First-principles data

When AgBa (#62) is calculated with r2SCAN+rVV10, from the Fermi surface, the average plasma frequency is 2.52 eV.